MACE-MPA-0 (machine-learned potential) predicts that monoclinic InAl₅ (P2/m, no. 10) has a VRH shear modulus G of 15.80 GPa and a Hill-averaged Young's modulus of 43.84 GPa.
GGA-PBEsol gives NdMn2Si2 (I4/mmm) (+1% uniaxial strain along [001]) a net magnetization of 1.31 μB per atom. Experiment gives unstrained NdMn2Si2 (ThCr2Si2 type, I4/mmm) a saturation moment per atom of 1.03 μB (powder, 4.2 K, at 20 kOe, Faraday method).
GGA-PBEsol gives Ti2NbCo8Cu (Pmm2) an average volume per atom of 11.6 Å3/atom.
GGA-PBEsol predicts that rhombohedral AgCu₃Ni₂Sn₂ (R3m, no. 160) has a lattice constant a of 4.295 Å, a cell parameter along the c axis of 21.20 Å, a density of 9.609 g/cm3 and a mean distance to the closest neighbouring atom of 2.568 Å.